At the r²SCAN+rVV10 level, Ti₃Nb₃CdGa in No. 146 shows a bulk modulus of 143 GPa.